First-principles data

r2SCAN+rVV10 predicts that PdS(001)/LuN(100) has a work of separation of 1.60 J/m^2, a minimum interfacial distance of 2.10 angstrom and an interface dipole potential step ΔV of 1.66 eV. r2SCAN+rVV10 with HSE06 band edges predicts that 1L-GaSe contacted by Ti(11-20) (remark: the sheet didn't stay whole; this method failed a lab check: a barrier's change between two contacts, against spectra) has an Ec − EF at the interface of 1.66 eV and an EF − Ev at the interface of 1.328 eV. r2SCAN+rVV10 gives R-3m Bi2Te3(0001) on Fm-3m Na2Se(111) a work of separation of 0.25 J/m^2, a minimum interfacial distance of 3.15 angstrom and an interface dipole potential step ΔV of 0.47 eV. r2SCAN+rVV10 gives monolayer WSTe stacked on monolayer MoxW1−xSe2 (x = 0.25) an interlayer binding energy of 18.30 meV Å⁻², an interlayer distance of 3.748 angstrom and a potential step due to the interface dipole of -0.112 eV. r2SCAN+rVV10 predicts that a Pt(111) coating on GeO2(110) (rutile structure) (remark: this method failed a lab check: a work of adhesion's change between two substrates) has a work of separation of 0.83 J/m^2, a Wad (capped at 2γ_metal) of 0.83 J/m^2 and a θc of 127 deg. r2SCAN+rVV10 with HSE06 band edges predicts that monolayer MoS2 on RuO2(110) (remark: this method failed a lab check: a barrier's change between two contacts, against spectra) has an Ec − EF at the interface of 1.158 eV and an EF − Ev at the interface of 0.919 eV. r2SCAN gives AuCu on an AlGaN2(10-10) substrate an interface energy per unit area of 1.93 J/m^2. r2SCAN+rVV10 gives PtSSe on WS2 an interlayer binding energy of 16.07 meV Å⁻², an interlayer distance of 3.51 angstrom and a potential step due to the interface dipole of 0.001 eV. r2SCAN predicts that YB12 on a Si(001) substrate has an interface energy per unit area of 1.66 J/m^2. r2SCAN gives YGa on a 4H-SiC(0001) substrate an interface energy per unit area of 1.56 J/m^2. r2SCAN+rVV10 gives ScAs(100)/RbAlF4(001) a minimum interfacial distance of 3.64 angstrom and an interface dipole potential step ΔV of 0.29 eV. a dielectric-dependent hybrid + spin-orbit coupling gives LaLuO3/SrHfO3 on SrHfO3(001) (remark: this method failed a lab check: barrier for electrons) a CBO (second layer − the first layer) of -1.009 eV. r2SCAN+rVV10 predicts that Pm-3m RuAl(100) on I4/mmm TiAl3(001) has a work of separation of 5.69 J/m^2, a minimum interfacial distance of 2.29 angstrom and a Φ(film) − Φ(substrate) of 0.19 eV. r2SCAN with HSE06 band edges predicts that TaIr3 on a BP(001) substrate (remark: this method failed its lab check) has an Ec − EF at the interface of 1.31 eV and an EF − Ev at the interface of 0.64 eV. r2SCAN+rVV10 gives 1L-GaSe contacted by Pd(111) an ideal work of separation (unrelaxed) of 1.118 J/m^2, an interlayer distance of 2.319 angstrom, a WF of the contact of 5.333 eV and a vacuum level change (sheet-covered minus bare surface) of -0.791 eV. r2SCAN+rVV10 with HSE06 band edges predicts that P42/mnm MgH2(110) on P63/mmc YCuO2(11-22) has a VBO (film − the substrate) of -0.39 eV and a CBO (film − the substrate) of 0.56 eV.